Formula  Space group  Functional  Mean Bader charge (Ag) [e]  Mean Bader charge (U) [e]  Mean Bader charge (Br) [e]
AgUBr5  C2/c  r2SCAN+rVV10  0.49  2.19  -0.54